crystal  space group  theory  remark  result
ordered In0.625Ga0.375  No. 65  DFT-r2SCAN  -  nearest neighbours (Ga–Ga) 2.79 Å; nearest neighbours (In–Ga) 3.09 Å; nearest neighbours (In–In) 3.20 Å
Ce2Rh3Bi5  Cmc21  DFT-r2SCAN  -  nearest neighbours (Rh–Bi) 2.72 Å; nearest neighbours (Ce–Rh) 2.74 Å; nearest neighbours (Ce–Bi) 3.28 Å
Pd9Mg2La  No. 123  DFT-r2SCAN  -  colour CIELAB (L*) 77; colour CIELAB (a*) -3; colour CIELAB (b*) -3; colour CIELAB (C*) 4
Ti4GaCN2  P63/mmc  DFT-r2SCAN  metallic, and in good metals electrons carry most of the heat  bulk over shear modulus 1.38; longitudinal sound speed 8.63 km/s; transverse sound speed 5.24 km/s; mean sound speed 5.79 km/s; Debye temperature 766 K; minimum lattice thermal conductivity 2.1 W/(m K)
Sc2IrAl3  R-3m  DFT-r2SCAN  -  interband ε2 (3 eV) 11; interband ε2 (5 eV) 9.6
Tl3Gd  No. 221  DFT-r2SCAN  -  shear modulus 19.1 GPa; Young's modulus 51.1 GPa; Poisson ratio 0.34; density 11.9 g/cm³; hydrostatic bulk modulus 53.4 GPa; universal anisotropy index 0.33
In2Pt9Hf  No. 123  DFT-r2SCAN  -  quadrupole coupling size (In) 17.1 MHz; highest NQR line (In) 2.85 MHz
RbK2OsO4  I-4m2  DFT-r2SCAN  -  net moment 0.00 μB/atom
CdZnSi2P4  I-4  GW (G0W0 from r2SCAN)  -  theoretical band gap 2.25 eV
PdAu2  C2/m  DFT-HSE06  -  theoretical band gap 0.00 eV
C8H24O4P2S  No. 137  r2SCAN+rVV10  -  electron mass (in the ab plane) 1.8 m_e; electron mass (along c) 20 m_e
InHo  No. 221  DFT-r2SCAN  -  shear modulus 23.2 GPa; Young's modulus 62.0 GPa; Poisson ratio 0.34; density 9.02 g/cm³; hydrostatic bulk modulus 63.8 GPa; universal anisotropy index 7.8
Sc4GeTe2Se  No. 10  DFT-HSE06  -  theoretical band gap with spin-orbit coupling 0.00 eV
ZrCrAgS4  No. 10  DFT-r2SCAN  -  electron density of states mass 1.9 m_e; effective density of conduction states at 300 K 6.3e+19 per cm³; distance to the next conduction band of its spin 0.00 eV; hole mass 0.66 m_e; hole density of states mass 0.84 m_e; effective density of valence states at 300 K 1.9e+19 per cm³
Zn6Pt3Sr2  No. 189  DFT-r2SCAN  -  mean Bader charge (Sr) 1.41 e; mean Bader charge (Pt) -1.32 e; mean Bader charge (Zn) 0.19 e
SrAg2Ga3  Cmcm  DFT-r2SCAN  -  width of hyperbolic range 0.00 eV; mean interband ε2 from 800 to 2500 nm 38
Rb2C2  No. 62  DFT-r2SCAN  -  distance to the next valence band 0.00 eV
SrAlOsO6  P312  DFT-r2SCAN  -  volume 13.1 Å³/atom
Gd2NpN4  Pbam  DFT-r2SCAN  -  electron density of states mass 2.8 m_e; effective density of conduction states at 300 K 1.2e+20 per cm³; distance to the next conduction band of its spin 0.00 eV; hole mass 7.6 m_e; hole density of states mass 8.4 m_e; effective density of valence states at 300 K 6.1e+20 per cm³
Tl2LiPSe4  No. 82  DFT-HSE06  -  theoretical band gap 2.18 eV
CeK2CsI8  No. 10  r2SCAN+rVV10  -  site moments (Ce) 0.38 μB
PuScRbCl6  No. 163  r2SCAN+rVV10  -  energy above hull 57 meV/atom; cohesive energy 4.25 eV/atom; density 3.40 g/cm³; formation energy with spin-orbit coupling -2.375 eV/atom
Ru7Lu4Ge6  No. 229  DFT-r2SCAN  -  field gradient Vzz (Lu) 26.6 ×10²¹ V/m²; field gradient's asymmetry (Lu) 0.00; quadrupole coupling size (Lu) 2246 MHz; highest NQR line (Lu) 481 MHz; field gradient Vzz (Ge) 2.56 ×10²¹ V/m²; field gradient's asymmetry (Ge) 0.00
LuOs3B2  P6/mmm  DFT-r2SCAN  -  mean Bader basin volume (Lu) 13.3 Å³; mean Bader basin volume (Os) 17.0 Å³; mean Bader basin volume (B) 7.2 Å³